Calculated properties

| Compound | System | Functional | Remark | Result |
|---|---|---|---|---|
| EtOH adsorbed on Si(111), with one CH3 on each top Si atom | molecular adsorbate, areal density 0.87 nm⁻² | r²SCAN+rVV10 | - | net Bader charge on the adsorbate 0.00 e; vacuum level shift on adsorption -0.22 eV |
| cyclo[CCCH2CH2CCCHCH] adsorbed on Ru(0001) | - | rev-vdW-DF2 | - | net Bader charge on the adsorbate -0.95 e; work function change on adsorption (one adsorbate per 1.02 nm²) -0.93 eV; highest harmonic wavenumber of the adsorbate 3069 cm-1 |
| Al(N(CH3)2)(acac) adsorbed on Al/Ir-terminated IrAl(110) | acac: acetylacetonate | rev-vdW-DF2 | - | net Bader charge on the adsorbate 0.55 e; work function change on adsorption (one adsorbate per 1.79 nm²) -0.98 eV; highest harmonic wavenumber of the adsorbate 3117 cm-1 |
| Ti(N(CH3)2)3* on Al-terminated Al3Ti(110) | - | rev-vdW-DF2 | - | net Bader charge on the adsorbate -0.57 e; work function change on adsorption (one adsorbate per 1.87 nm²) -0.88 eV; highest harmonic wavenumber of the adsorbate 2999 cm-1 |
| atomic Cl adsorbed on Al/Ni-terminated NiAl(110) precovered with 7.5 AlCl per nm² | lateral cell area: 0.94 nm² | rev-vdW-DF2 | the layer rearranges into a higher form than its reference, and a lower one may exist; an adsorbed state may be short-lived | net Bader charge on the adsorbate -0.69 e; work function change on adsorption 0.37 eV; highest harmonic wavenumber of the adsorbate 198 cm-1 |
| Ir(211) slab with adsorbed atomic B | - | rev-vdW-DF2 | - | net Bader charge on the adsorbate 0.25 e; work function change on adsorption (one adsorbate per 1.09 nm²) 0.04 eV; highest harmonic wavenumber of the adsorbate 551 cm-1 |
| Ta((CH3)3CN)(N(CH3)2)3 adsorbed on Al-terminated Al3Ta(110) precovered with 15.1 H per nm² | lateral cell area: 1.86 nm² | rev-vdW-DF2 | - | net Bader charge on the adsorbate -0.13 e; work function change on adsorption -0.52 eV; highest harmonic wavenumber of the adsorbate 3043 cm-1 |
| acetic acid adsorbed on AlN(0001), with NH2 on three in four of the top Al atoms and NH3 on the rest | molecular adsorbate, areal density 1.00 nm⁻² | r²SCAN+rVV10 | the slab has an unscreened polarization field; at best metastable, as a reacted form is lower in r2SCAN+rVV10 | net Bader charge on the adsorbate -0.09 e; vacuum level shift on adsorption 0.05 eV |